DFT results

amorphous phase of In-Ga-Zn-O with 1:1:4 cation stoichiometry, Zn atom (bonded to 4 O; 3.81 Å from the defect) at interstitial H (charge +1; as a hydroxyl; nearest metals Zn at 2.4 Å, Zn at 2.4 Å, Zn at 2.5 Å, Zn at 2.7 Å and In at 2.7 Å) / LAK on r2SCAN geometries (remark: such values missed their lab check; a learned potential made the glass) / QCC C_Q for Zn-67: 19.8 MHz
3C-SiC, Si$_{i}$, total magnetic moment 1 μB for q = +1 and 0 μB for q = 0 / DD-r2SCAN (remark: one charge is never the lowest (negative U); such values missed their lab check) / luminescence band width at 0 K for capture of an electron by the defect with charge +1: 0.35 eV / FWHM at 0 K of the luminescence from hole capture by a centre of charge 0: 0.38 eV
isolated Re adatom on W(100) / transition-state theory on PBEsol with r2SCAN+rVV10's prefactor (remark: the same calculation in r2SCAN+rVV10 missed its lab check on barriers) / per-path rate constant for hopping in the lowest-barrier direction at 25 °C: 6.9e-30 s⁻¹ / per-path rate constant for hopping in the lowest-barrier direction at 100 °C: 1.6e-21 s⁻¹ / per-path rate constant for hopping in the lowest-barrier direction at 250 °C: 5.6e-12 s⁻¹ / per-path rate constant for hopping in the lowest-barrier direction at 400 °C: 1.1e-06 s⁻¹
reaction Si2Cl6* → 2 SiCl3* on Ni/Si-terminated NiSi(010) (axes b < a < c) / harmonic transition-state theory on RPBE//rev-vdW-DF2 (remark: a lower path, on which other bonds change too, may exist; DFT didn't follow the whole path) / 300 °C reverse rate constant per site at unit coverages, log10(k/s⁻¹): -4.9 / log10 γ at 300 °C, γ = reaction probability per gas-surface collision: -17.2
cubic Y$_{2}$O$_{3}$, Mn$_{i}$, at the global minimum of its migration energy profile / DFT-PBEsol (remark: a rival form or path lies close; not checked against measurements) / ΔV$_{rel}$ (q = +2, E$_{F}$ = E$_{V}$): 11.8 Å3 / relaxation volume in charge state +2 with the Fermi level at the conduction band minimum: 20.0 Å3
single Cu adatom on Al(111) with 0.25 ML Pb substituted into the top layer / transition-state theory on RPBE with r2SCAN+rVV10's prefactor (remark: not checked against measurements; the adatom is metastable, as it's lower once it enters or rearranges the surface; the added element's arrangement is assumed) / per-path rate constant for hopping in the lowest-barrier direction at 25 °C: 58 s⁻¹ / per-path rate constant for hopping in the lowest-barrier direction at 100 °C: 8700 s⁻¹ / per-path rate constant for hopping in the lowest-barrier direction at 250 °C: 2.7e+06 s⁻¹ / per-path rate constant for hopping in the lowest-barrier direction at 400 °C: 6.3e+07 s⁻¹
GaP, Sc$_{Ga}$-V$_{Ga}$ associate, at the global minimum of its migration energy profile / DFT-r2SCAN (remark: a rival form or path lies close; not checked against measurements) / ΔV$_{rel}$ (q = -3, E$_{F}$ = E$_{V}$): -0.9 Å3 / relaxation volume in charge state -3 with the Fermi level at the conduction band minimum: 8.3 Å3
adsorbed SiF + adsorbed H → adsorbed HF + adsorbed Si over Pt(111) / harmonic transition-state theory on rev-vdW-DF2 (remark: this method missed its lab check on barriers) / log10 of the forward rate constant in s⁻¹ at 200 °C, per site at unit coverages: -9.0 / log10 of the forward rate constant in s⁻¹ at 300 °C, per site at unit coverages: -5.2 / log10 of the forward rate constant in s⁻¹ at 400 °C, per site at unit coverages: -2.4 / 300 °C reverse rate constant per site at unit coverages, log10(k/s⁻¹): 10.2
CH$_{2}$CCHCCH(ads) → CH$_{2}$CCH(ads) + CHC(ads) on NiAl(100) with Al termination / r2SCAN+rVV10//rev-vdW-DF2 (remark: the same calculation in rev-vdW-DF2 missed its lab check) / intrinsic activation energy of the surface step, from the adsorbed reactant: 1.37 eV / TS energy vs. gas-phase reactant: -3.48 eV
ZnTe, Ge$_{Te}$, defect charge -2, concentration 1e20 cm⁻³, carrier-phonon scattering not included / HSE06 (partly with r2SCAN force constants) + T-matrix and Boltzmann transport (remark: the same calculation in r2SCAN missed its lab check on dopants that give free carriers; the change in the bonds probably reaches beyond the atoms calculated) / lattice thermal conductivity κ$_{L}$ at room temperature in the mass-only approximation for defect scattering: 16.7 W/m-K
amorphous phase of In-Ga-Zn-O with 4:1:1 cation stoichiometry, O atom (bonded to 3 In and 1 Zn at 1.93 to 2.29 Å), defect-free quenched configuration #6 / HSE06 on r2SCAN geometries (remark: such values missed their lab check; a learned potential made the glass) / nuclear quadrupole coupling constant C_Q of ¹⁷O: -2.35 MHz
alpha-Al2O3 in R-3c, N on O's site, net spin 1 μB at charge 0 and 0 μB at charge -1 / DFT-r2SCAN (remark: this method missed its lab check) / acceptor level (0/1−) above E$_{v}$: 2.22 eV / acceptor level (0/1−) below E$_{c}$: 4.94 eV
HfSiO$_{4}$ in I4$_{1}$/amd, no. 141, B$_{Si}$-V$_{O}$ associate, charge +1, Cs symmetry, local vibrational mode: the 3rd highest of 3, in a phonon gap / RPBE at r2SCAN's lattice (remark: its lab check passed, but had no case like this) / harmonic wavenumber: 702 cm-1
MgO with a hydroxylated (111) face carrying bridging OH at an areal density of 13.1 nm⁻², Cl atom (in Cl3Ti; bonded to Ti; accepting an H bond from O; Cl-Ti 2.29 Å; one of 2 alike) of the adsorbed product of the step O-H* + TiCl4 → O-TiCl3* + HCl, surface coverage 1.09 nm⁻² / HSE06 ΔSCF on r2SCAN+rVV10 geometries (remark: its lab check passed, but had no case like this; the product may have lower forms) / Cl 2p3/2 core ionization energy (relative to the vacuum level of the surface with no adsorbate, calibrated using one experimental peak): 201.05 eV
non-crystalline In-Zn oxide of metal composition In:Zn = 1:2, Zn atom (bonded to 4 O; 3.77 Å from the defect) at an O vacancy holding two H (charge +2; as one H on metal and a hydroxyl; the missing O was bonded to 2 In and 2 Zn; nearest metals In at 2.1 Å, Zn at 2.1 Å, Zn at 2.4 Å, In at 2.8 Å and Zn at 3.0 Å) / DFT-r2SCAN (remark: such values missed their lab check; a learned potential made the glass) / QCC C_Q for Zn-67: -16.5 MHz / quadrupolar asymmetry parameter η$_{Q}$: 0.76
InP in F-43m, interstitial H at the coherent twin boundary on (111), a rotation twin, charge +1 / r2SCAN (VASP) (remark: a relaxation didn't converge) / Bader charge of H at the lowest-energy site in the fault: -0.5 e / distance from H to its nearest P neighbour at the most energetically favourable site in the fault: 1.421 Å / Bader charge of H far from the fault: -0.5 e / distance from H to its nearest P neighbor in the bulk-like region far from the fault: 1.419 Å